## scandium trialuminide [Pm-3m, cubic], Os<sub>Sc</sub>, rich limits set by the pure elements or spontaneous vacancies, ignoring other compounds
optB86b-vdW on r²SCAN geometries results
remark: not checked against measurements
heat of solution of bulk osmium at the Al-rich limit: 0.48 eV
heat of solution of bulk osmium at the Sc-rich limit: 2.40 eV